Within rev-vdW-DF2, an ordered monolayer of the amine C4H11N (R-NH2 → RNH2*, R = butyl) on bare Cu(110) (3.72 molecules per nm², 1 per cell) (remark: not checked against measurements; a thicker slab binds a little more weakly) is found to have a per-molecule reaction energy ΔEr (from the uncoated surface and gaseous reactant, ΔEr < 0 favorable) of -1.13 eV and an area-normalized reaction energy with respect to the uncoated substrate and the vapor (negative values favorable) of -4.2 eV/nm².
Within ωB97M-V/C-PCM//B3LYP-D4, the aqueous cleavage of the In-O bond of In(OH)2(H2O)-OGa(OH)2(H2O) (a cluster model of an oxide of In, Ga, Zn or Sn, such as IGZO or ITO) by oxalic acid (3 additional explicit water molecules, 1 M etchant, pathway in which the metal first binds the incoming group) (remark: this method missed its lab check; the metal has fewer neighbors than in many solids, so may react far more easily than its film; the metal may hold too few waters; ωB97M-V's barriers on metals are below measured ones; forms with a further bridge, which can be much lower, were left out) is found to have a common logarithm of the transition-state theory (TST) rate per bond per second in 1 molar etchant at 25 °C of -1.8.
Within r²SCAN+rVV10 + harmonic transition-state theory on rescaled r²SCAN geometries and vibrations, I migration by the interstitial mechanism in IrO2 (space group P42/mnm) (in the fastest direction, along [001]) (remark: not checked against measurements; the small cell strains the interstitial, raising its energy; in at least one functional the barrier is too small to resolve; most of the impurity would be trapped at vacancies, so a measured diffusivity would be lower; reaching this path from the most stable site may cost more) is found to have a log10 of the diffusion coefficient in m²/s at 100 °C of -8.5, a log10 of the diffusion coefficient in m²/s at 400 °C of -7.8, a log10 of the diffusion coefficient in m²/s at 800 °C of -7.5, an activation energy for diffusion from the Arrhenius slope at 400 °C of 0.11 eV and a log10 of the diffusion pre-exponential factor D0 (m²/s) at 400 °C of -7.0.
Within r²SCAN on HSE06 geometries, a nearest-neighbor V_N–Si_Al pair in aluminum nitride (AlN) (charge -3, spin 1/2, about Cs symmetry, nucleus: Si with 3 Al at 2.32 to 2.35 Å and 2 N at 2.65 to 2.66 Å, part of the defect and with the most spin) (remark: the isotropic part lacks core polarization) is found to have a ²⁹Si isotropic hf coupling (Axx + Ayy + Azz)/3 of -905 MHz and an axial component b of the ²⁹Si hyperfine tensor (A∥ = a + 2b) of -28.4 MHz.
Within r2SCAN meta-GGA, an In atom (bonded to 5 O; 3.52 Å from the defect) at an O vacancy (charge +2; the missing O was bonded to 3 In; nearest metals In at 2.3 Å, In at 2.4 Å, In at 2.4 Å, In at 3.2 Å and In at 3.5 Å) in a-In-Zn-O (cation ratio In:Zn = 5:1) (remark: such values missed their lab check, which had only other elements; a learned potential made the glass; the sign means little, as η is near 1) is found to have a nuclear quadrupole interaction constant C_Q(¹¹⁵In) of -284 MHz and a quadrupole asymmetry parameter η of 0.94.
The band of the Si-O stretch of OH bonded to Si (mixed with the bend of OH bonded to Si; motion of the slab's own bonds; one mode per cell) at the reacting site before the step O-MoCl3(OH)* + H2O → O-MoCl2(OH)2* + HCl (earlier: MoCl5 binds at O-H and loses Cl as HCl, then H2O replaces the grafted group's Cl with OH, releasing HCl) on (101) surface of α-cristobalite SiO2 with 4.9 Q³ silanols/nm² (A_cell = 1.6 nm²) was studied in rev-vdW-DF2 (remark: such values missed their lab check in r2SCAN+rVV10), where its harmonic frequency equals 889 cm⁻¹.
The band of the skeletal bend at C bonded to two C and four Ru (mixed with the antisymmetric Ru-C stretch of C bonded to two C and four Ru; antisymmetric Ru-C stretch of CH bonded to two C and two Ru; one mode per cell) at the reacting site after the step RuCp2 → C10H9Ru* + H* (RuCp2 dissociates at a C-H bond of a ring) on clean Ru(0001) surface (A_cell = 1.0 nm²) was studied in rev-vdW-DF2 (remark: such values missed their lab check in r2SCAN+rVV10; the product may have lower forms), where its harmonic frequency equals 520 cm⁻¹.
A Zn atom (bonded to 4 O; 3.25 Å from the defect) at interstitial H (charge +1; as a hydroxyl; nearest metals Ga at 2.5 Å, Zn at 2.6 Å, Ga at 3.2 Å, Zn at 3.3 Å and Ga at 3.3 Å) in a-Ga-Zn-O (cation ratio Ga:Zn = 2:1) was studied in r2SCAN meta-GGA (remark: not checked against measurements; a learned potential made the glass; includes a lasting rearrangement of the glass; without the cell's charged background, about 0.2 eV higher per unit of positive charge; with the core hole its sign may differ), where its initial-state Zn 1s binding energy relative to the average for zinc in the defect-free film equals 0.28 eV and its ΔEB(Zn 1s, initial state) with respect to the same site in the defect-free cell equals -0.15 eV.